compound  symmetry  system  method  remark  result
Hf₂InN₂  P2/m, no. 10  -  rVV10  doubtful: the cell and its end members may not have kept one structure  energy of mixing from In3N2 and Hf3N2 in the R-3m structure -173.3 meV/atom
MgZn₂Se₂Te  Imm2, no. 44  -  GGA-PBEsol  -  volume 25 Å³ per atom
Ti₂Ru₃IrAl₂  P4/mmm, no. 123  -  OFR2  -  density of states within about 0.2 eV of the Fermi level 0.297 states/eV per atom
Cd₃Ga₃Sb₃Se₂S  Cm, no. 8  -  r²SCAN  -  volume 28 Å³ per atom
Ag₂CdSnSeS₃  Pm, no. 6  -  r²SCAN  -  highest zone-centre vibration of the computed cell 347.7 cm⁻¹; energy of mixing from Ag2CdSnS4 and Ag2CdSnSe4 in the Pm structure 10.85 meV/atom
half-Heusler TiCoAs  F-43m  -  LDA  -  mean electron effective mass 0.98 electron masses
rubidium lead iodide (RbPbI₃)  Pnma, no. 62  -  r²SCAN  -  volume 44 Å³ per atom
CaNiSe₂  Cmcm, no. 63  -  GGA-PBEsol  -  volume 22 Å³ per atom
ordered Sn₀.₅Ge₂.₅N₄  F4̄3m, no. 216  -0.8% (001) biaxial strain  LDA  -  computed band gap 2.2 eV
BaLa₃Zn₂  P4mm, no. 99  -  r²SCAN  -  volume 33 Å³ per atom
KRbAg₂ZrTe₄  P2, no. 3  -  GGA-PBEsol  without LO-TO splitting  highest zone-center phonon frequency 232 cm⁻¹
LaY₃  P6̄m2, no. 187  same cell size and shape as LaSc₃  HSE  doubtful: the k-mesh, or the interpolation on it, may be too coarse  density of states within about 0.2 eV of the Fermi level 1.318 states/eV per atom; mean Fermi velocity 2.565 10⁵ m/s